Calculated properties

r²SCAN+rVV10 run on hydroxylated monoclinic ZrO2(001), with 7.5 bridging OH per nm², band of the symmetric C-H stretch of CH3 bonded to Si (3 modes per cell) at the reacting site after the step O-H* + SiMe3(NMe2) → O-SiMe3* + HNMe2, 1.1 nm² cell (remark: such values missed their lab check in r2SCAN+rVV10; the product may have lower forms) finished: harmonic vibrational frequency (intensity-weighted average) = 3004 cm⁻¹, anharmonic frequency (Morse estimate) = 2876 cm⁻¹, harmonic frequency with H replaced by D = 2158 cm⁻¹
optB86b-vdW run on AbA-BcB-CaC-AbA stacked 4-layer MoS₂, registry given bottom first, anions in caps (remark: not checked against measurements; this method probably binds layers somewhat too strongly) finished: layer-layer binding energy per vdW interface = 25.22 meV Å⁻²
r²SCAN+rVV10 run on substitutional Zn at the B site with an adjacent H adatom in a freestanding h-BN monolayer (remark: depends on the cell's size; not checked against measurements) finished: formation energy when neutral (from hcp Zn, H2 gas and α-B) = 5.08 eV
r²SCAN+rVV10 run on cluster of 3 iron atoms on the otherwise adsorbate-free (110) face of rutile TiO₂, energetically best arrangement flat on the substrate (remark: depends on the slab's thickness) finished: shortest Fe-Fe bond length in the cluster = 2.35 Å, nearest-neighbour distance to surface O = 1.99 Å, sum of the Bader charges of the cluster atoms = 1.73 e, Σm_Hirshfeld over the cluster atoms (spin only) = 9.7 Bohr magnetons, cluster/support interaction energy with the isolated cluster kept at its adsorbed geometry (positive for attraction) = 5.71 eV
transition-state theory on RPBE with r²SCAN+rVV10's prefactor run on Au monomer at an A step (square microfacet) on Ir(111) (remark: the same calculation in r2SCAN+rVV10 missed its lab check on barriers; only a scale, as the barrier is under 3 kT) finished: on-terrace surface-diffusion hopping rate per path at 400 °C = 1.1e+11 s⁻¹
RPBE//rev-vdW-DF2 run on the reaction CH2NH2* → CH2NH* + H* on Al-terminated Ni2Al3(10-11) finished: forward barrier Ea,fwd, referenced to the adsorbed reactant = 1.13 eV
HSE run on defect complex V_O + 2 H near the heterointerface of an amorphous Al₂O₃ film on amorphous SiO₂, d_int = 5.2 Å (in a-Al₂O₃, from interface #1) (remark: one site in one model; a nearby site is lower; a lower state of another sort isn't counted; includes a wider rearrangement of the stack; a lower structure may be missing; not checked against measurements) finished: ΔE of the passivation reaction with H₂ molecules as reference, EF = midgap of a-Al₂O₃ (ΔE < 0 exothermic) = -1.37 eV
rev-vdW-DF2 run on bare Ni(111), ordered monolayer of the phosphonic acid C8H19O3P (R-PO(OH)2 → RPO3* + H2, R = octyl), 3.21 molecules per nm², 1 per cell (remark: this kind of calculation missed its lab check; such changes were mostly too negative) finished: ΔWF upon coating = -0.99 eV